First-principles data

crystal; space group; theory; ΔE_mix vs. Pmm2 In3AlPAs3 and Pmm2 Ga3AlPAs3 [meV per atom]
In2GaAlPAs3; Fmm2, orthorhombic; PET-OMat-S (machine-learned potential); 6.005